| crystal | space group | case | theory | result |
|---|---|---|---|---|
| Mg-In-Ga compound Mg5In2Ga | I4/mcm | - | DFT-r2SCAN | V/N 21.9 A^3/atom |
| Al3N5SiZn | P1 | temperature: 300, grain: 20 | DFT-r2SCAN | c-axis lattice thermal conductivity at 300 K from the Boltzmann transport equation with r2SCAN 62.60 W/(m K) |
| yttrium indium nitride YIn11N12 | P3m1 | - | HSE06 with spin-orbit coupling where it matters, over all directions | electron effective mass m* 0.11 m₀ |
| LaWB4 | Pbam | - | Boltzmann equation in the hybrid HSE06 | wave-like tunneling fraction of κL at 300 K from the Boltzmann transport equation with HSE06 1.81 %; average phonon broadening relative to mode frequency at 300 K from the BTE with the HSE06 hybrid functional 0.41 % |